Computed values

1. S1 Se3 Zr2 in #156: rev-vdW-DF2 (remark: doubtful: the gap is so narrow that the bands may be inverted) hole conductivity effective mass (directional harmonic mean) 0.249 m_e